Computed values

Within RPBE + transition-state theory with r2SCAN vibrations, a single Mo vacancy on MoSi2(110) (C11b structure, Mo/Si termination) (ideal truncation of the bulk crystal) (remark: the same calculation in r2SCAN missed its lab check on pure metals' adatoms; a lower path may exist; uses lower magnetic states in which it wasn't relaxed; this ideal face wouldn't be stable in equilibrium) is found to have a log10 of the defect diffusivity along [-110] in cm²/s at 300 °C of -20.3.
a single Si vacancy on WSi2(110) (C11b structure, Si/W termination) (ideal truncation of the bulk crystal) was studied in RPBE + transition-state theory with r2SCAN vibrations (remark: the same calculation in r2SCAN missed its lab check on pure metals' adatoms; this ideal face wouldn't be stable in equilibrium), where its log10 of the defect diffusivity along [-110] in cm²/s at 300 °C equals -7.5.